DFT results

- monoclinic indium monoselenide, nanosheet, 4 ML: PBE+D3(BJ) calculated minimum vertical band gap 1.361 eV [observed: bulk InSe (layered): smallest direct gap = 1.42 eV (optical)]